Calculated properties

When H_i at the (11-20) prismatic stacking fault (PSF) in GaN in P6_3mc (fault vector 1/2[1-101], defect charge q = +1) is calculated with r2SCAN, the net atomic charge of H from Bader analysis, lowest-energy site in the fault is 0.34 e, the shortest interatomic distance from H at its lowest-energy position in the fault is 1.026 angstrom, the Bader charge on H in the bulk-like region far from the fault is 0.25 e and the d_NN(H) far from the fault is 1.009 angstrom.
We ran r2SCAN on V_O containing one H in amorphous In_1Ga_2Zn_1O_x (q = 0, H–Ga = 1.65 Å, H–Zn = 1.76 Å, nearest O at 2.59 Å from H) (remark: a learned potential made the glass) and found that its Bader charge on H is -0.42 e.
When one H trapped in an O vacancy in amorphous Ga2O3 (q = 0, d(H–Ga) = 1.65 Å, 1.81 Å, d_min(H···O) = 2.45 Å) is calculated with r2SCAN (remark: a learned potential made the glass), the Bader charge on H is -0.44 e.
We ran r2SCAN on substitutional H on an O site (H_O) in amorphous InGaZnO4 quenched at 270 K/ps (q = 0, H–Ga = 1.71 Å, H–Zn = 1.76 Å, nearest O at 2.60 Å from H) (remark: a learned potential made the glass) and found that its Bader charge on H is -0.46 e.
When an O vacancy with one H inside, in amorphous GaZnO (cation ratio Ga:Zn = 2:1) (q = 0, H–Ga = 1.56 Å, H–Zn = 1.83 Å, nearest O at 2.34 Å from H) is calculated with r2SCAN (remark: a learned potential made the glass), the Bader charge on H is -0.37 e.